First-principles data

PET-MAD-S 1.6 (machine-learned potential) run on Au3Pd in Pmm2 finished: volume = 17.1 Å³ per atom
MACE-MPA-0 (machine-learned potential) run on LaYSbO2 in No. 107 finished: formation energy = -2.79 eV per atom
HSE06 run on YSH in No. 187, -0.8% biaxial strain in the (11-20) plane finished: calculated smallest direct gap = 3.014 eV
r2SCAN+rVV10 run on Ge3Si7 in No. 44, -0.5% uniaxial strain along [010] finished: volume = 20.7 Å³ per atom
HSE06 run on Ta2Ru2PtCo3 in No. 12 finished: volume = 13.3 Å³ per atom
WC run on Mg2PbS3 in No. 164 finished: volume = 20.1 Å³ per atom
GGA-PBEsol run on K2InBiI4Br2 in P1 finished: bulk modulus = 14 GPa
GGA-PBEsol run on CaCdF4 in No. 59, 2 + 2 superlattice finished: mean electron effective mass = 0.55 electron masses